Computed values

BaCa3Ge2 (Pmc21), (110) surface, 8.6 Å film / HSE12+SOC / computed Eg^dir: 0.602 eV
KO8S2V (R-3), neutral S monovacancy, 36-atom supercell, referenced to the pure elements / r2SCAN (remark: doubtful) / ΔEf: 6.17 eV
Sn2Si5C6Ge (R3m), B substituting for C (site 6 of 6), 5.56% B / LDA / mean density of states in a window of roughly ±0.4 eV centred on EF: 0.093 states/eV per atom
Mg-Co-Ga compound Mg2Co3Ga (R-3m), neutral Co monovacancy, 24-atom supercell, referenced to the pure elements / TM (remark: doubtful: it includes the strain energy of another functional's geometry) / ΔEf: 1.63 eV
uranium nitride chloride (P4/nmm), (100) surface, 15.3 Å slab / r2SCAN (remark: doubtful) / mean density of states in a window of roughly ±0.2 eV centred on EF: 0.446 states/eV per atom / spin polarisation of the electronic states near the Fermi level: 100 %
Cd2Mg2S3Te (P3m1) / PBEsol (remark: without LO-TO splitting) / top zone-centre optical mode: 342 cm^-1
Co-Zn-Sn compound Co2ZnSn4 (R-3m), (10-11) surface, 3.6 Å slab / HISS (remark: doubtful: it includes the strain energy of another functional's geometry) / surface energy σ: 0.99 J/m²
BeAg2SnTe4 (beryllium silver tin telluride) (I-42m) / PBEsol / computed electronic band gap: 0.00 eV
SrPdP (strontium palladium phosphide) (I4_1md), B substituting for P, 1 out of 10 / HISS / mean density of states in a window of roughly ±0.4 eV centred on EF: 0.302 states/eV per atom
Y6RhZn (C2/m) / vdW-DF3-opt1 / mean density of states in a window of roughly ±0.4 eV centred on EF: 1.294 states/eV per atom
Ag-Al compound Ag7Al3 (Pmm2), (110) surface, 7.1 Å slab / PET-MAD-S 1.6 (machine-learned potential) / surface energy σ: 0.83 J/m²
potassium lithium sulfate (P6_3), N substituting for O (2-fold site), 1 out of 24 / HSE06 / computed largest eigenvalue gap in the neighborhood of the Fermi level: 4.111 eV / computed energy gap between occupied and unoccupied states: 1.945 eV / total spin magnetic moment of the cell: 1 μB / largest local magnetic moment (spin contribution): 0.535 μB
CN3V2W2 (Fmm2), neutral W monovacancy, 24-atom host supercell / r2SCAN / mean outward relaxation of the nearest neighbours around the defect: 0.071 Å / largest displacement of a host atom: 0.107 Å
Ba4Ta2O9 (P63/m) / LDA (remark: doubtful: it includes the strain energy of another functional's geometry) / enthalpy of formation: -3.33 eV/atom
kotulskite (PdTe) (P63/mmc), As substituting for Te, 1 in 24 / MS0 (remark: doubtful) / mean density of states in a window of roughly ±0.4 eV centred on EF: 0.410 states/eV per atom
Ge2Si9Sn (Cm), neutral F interstitial, 36-atom host supercell / HSE06 / computed largest eigenvalue gap in the neighborhood of the Fermi level: 0.713 eV / computed energy gap between occupied and unoccupied states: 0.000 eV